MACE-MPA-0 (machine-learned potential) gives MoB-type WB ((001) biaxial strain, ε∥ = +1.6%, ε⊥ = 0) an energy relative to the unstrained cell of 15.53 meV/atom and a mean in-plane stress, positive in tension of 14.17 GPa.
MACE-MPA-0 (machine-learned potential) predicts that Ba2NiWO6 [Fm-3m] (+2.25% shear strain between [110] and [001]) has an energy relative to the unstrained cell of 1.791 meV/atom and a shear stress of 1.849 GPa.
rev-vdW-DF2 predicts that ordered W0.5Mo0.5Te2 [P-3m1, #164] (under biaxial strain of +1.5% in the (0001) plane) (remark: doubtful) has an energy relative to the unstrained cell of 5.126 meV/atom.
GGA-PBEsol gives K2NiF4-type Ca2SiO4 (under biaxial strain of +1% in the (110) plane) an energy relative to the unstrained cell of 2.258 meV/atom and a mean in-plane stress, positive in tension of 3.741 GPa.
GGA-PBEsol predicts that Mo6SnS8 Chevrel phase (ε_[0001] = +0.8%, uniaxial) has an energy relative to the unstrained cell of 0.600 meV/atom and a uniaxial stress, positive in tension of 1.400 GPa.
r²SCAN predicts that CoNi4Si10 [I4/m, #87] ((001) biaxial strain, ε∥ = +2%, ε⊥ = 0) (remark: doubtful) has an energy relative to the unstrained cell of 11.37 meV/atom.
PBE+D3 predicts that ordered In0.5Ga0.5S0.5Se0.5 [P-6m2, #187] (ε_[1-100] = -1%, uniaxial) has an energy relative to the unstrained cell of 0.633 meV/atom and a uniaxial stress, positive in tension of -0.706 GPa.
SevenNet-0 (machine-learned potential) predicts that Cd2ZnS2Se [P3m1] (+0.75% biaxial strain in the (0001) plane) has an energy relative to the unstrained cell of 0.716 meV/atom and a mean in-plane stress, positive in tension of 0.600 GPa.
DFT-LDA gives wurtzite CuI [P63mc, #186] (+1.6% [0001] uniaxial strain, lateral dimensions fixed) an energy relative to the unstrained cell of 1.804 meV/atom and a uniaxial stress, positive in tension of 1.352 GPa.
GGA-PBE predicts that In2Al4AsPSb4 [P3m1, #156] (shear strain of +2.25% between the [1-100] and [11-20] directions) has an energy relative to the unstrained cell of 1.027 meV/atom and a shear stress of 0.557 GPa.
PET-OMat-S (machine-learned potential) gives Pt2Ni2GeSi3 [P4mm] (+2% biaxial strain in the (001) plane, other dimensions held) an energy relative to the unstrained cell of 9.817 meV/atom and a mean in-plane stress, positive in tension of 5.420 GPa.
GGA-PBE predicts that KLaSn2O6 [P4/mmm] (+2% biaxial strain in the (110) plane) has an energy relative to the unstrained cell of 9.087 meV/atom and a mean in-plane stress, positive in tension of 5.269 GPa.
DFT-LDA predicts that GeBiSbTe4 [R3m, #160] (ε_[1-100] = +1.2%, uniaxial) has an energy relative to the unstrained cell of 0.809 meV/atom and a uniaxial stress, positive in tension of 0.714 GPa.
DFT-LDA predicts that ordered HgCl0.5I0.5 [I4mm, #107] (ε_[110] = +1%, uniaxial) has an energy relative to the unstrained cell of 0.361 meV/atom and a uniaxial stress, positive in tension of 0.391 GPa.
DFT-LDA gives ordered Sn0.5Ge0.5Se [Pmn21, #31] (under biaxial strain of +3.6% in the (010) plane) an energy relative to the unstrained cell of 15.70 meV/atom and a mean in-plane stress, positive in tension of 2.652 GPa.
rigid-ion Morse (force field) gives MgSiO3 [Cm, #8] (under biaxial strain of -1.5% in the (100) plane) an energy relative to the unstrained cell of 2.556 meV/atom and a mean in-plane stress, positive in tension of -2.743 GPa.
GGA-PBEsol predicts that CuInW2O8 [C2/c] (+1% biaxial strain in the (001) plane, other dimensions held) has an energy relative to the unstrained cell of 1.539 meV/atom and a mean in-plane stress, positive in tension of 2.598 GPa.
PET-MAD-S 1.6 (machine-learned potential) gives theta-Al2O3 [C2/m, #12] (under biaxial strain of -2% in the (001) plane) an energy relative to the unstrained cell of 9.965 meV/atom and a mean in-plane stress, positive in tension of -8.684 GPa.
r2SCAN+rVV10 predicts that Ge4SSe3 [Pm] (+1% uniaxial strain along [100]) has an energy relative to the unstrained cell of 0.120 meV/atom and a uniaxial stress, positive in tension of 0.229 GPa.
GGA-PBEsol gives B4As3Sb [Cm] (-1% biaxial strain in the (001) plane) an energy relative to the unstrained cell of 2.911 meV/atom and a mean in-plane stress, positive in tension of -3.163 GPa.
GGA-PBEsol predicts that Na3ScF6 [P21/c] (+2% biaxial strain in the (001) plane) has an energy relative to the unstrained cell of 2.252 meV/atom and a mean in-plane stress, positive in tension of 1.744 GPa.
PET-OMAD-S (machine-learned potential) gives wurtzite GaN (under biaxial strain of +2% in the (0001) plane) an energy relative to the unstrained cell of 11.21 meV/atom and a mean in-plane stress, positive in tension of 7.549 GPa.
GFN1-xTB (tight binding) predicts that Ga4Al3P7 [R3m, #160] ((0001) biaxial strain, ε∥ = +2%, ε⊥ = 0) has an energy relative to the unstrained cell of 8.898 meV/atom and a mean in-plane stress, positive in tension of 3.086 GPa.
r²SCAN predicts that antifluorite Li2Se ((110) biaxial strain, ε∥ = +1.5%, ε⊥ = 0) has an energy relative to the unstrained cell of 1.861 meV/atom and a mean in-plane stress, positive in tension of 1.246 GPa.
DFT-LDA predicts that an ultrathin sheet of GeSe (-3% in-plane biaxial strain) has an energy relative to the unstrained cell of 19.77 meV/atom and a mean in-plane stress, positive in tension of -2.909 N/m.
PET-OMat-S (machine-learned potential) predicts that Zr3CN [R-3, #148] (under biaxial strain of -2% in the (0001) plane) has an energy relative to the unstrained cell of 12.71 meV/atom and a mean in-plane stress, positive in tension of -7.179 GPa.
rVV10 predicts that ordered Sn0.5Ge0.5O2 [P-3m1, #164] (under biaxial strain of -1% in the (0001) plane) has an energy relative to the unstrained cell of 3.055 meV/atom and a mean in-plane stress, positive in tension of -3.733 GPa.
MACE-MPA-0 (machine-learned potential) predicts that ordered Ba0.5Sr0.5ZrO3 [Amm2, #38] (under biaxial strain of -3% in the (100) plane) has an energy relative to the unstrained cell of 29.88 meV/atom and a mean in-plane stress, positive in tension of -11.39 GPa.
PET-MAD-S 1.6 (machine-learned potential) gives Na2ZnGe [Cmcm, #63] (shear strain of +1.2% between the [010] and [100] directions) an energy relative to the unstrained cell of 0.096 meV/atom and a shear stress of 0.121 GPa.
PET-MAD-S 1.6 (machine-learned potential) gives Zn2HfSnN4 [Pc, #7] (+1.5% [010] uniaxial strain, lateral dimensions fixed) an energy relative to the unstrained cell of 2.076 meV/atom and a uniaxial stress, positive in tension of 3.299 GPa.
PET-OMAD-S (machine-learned potential) gives Ga2NP [P3m1] (+2% biaxial strain in the (0001) plane, other dimensions held) an energy relative to the unstrained cell of 9.054 meV/atom and a mean in-plane stress, positive in tension of 4.524 GPa.
EAM (force field) gives 4H-Ag (under biaxial strain of -1.2% in the (0001) plane) an energy relative to the unstrained cell of 2.761 meV/atom and a mean in-plane stress, positive in tension of -2.217 GPa.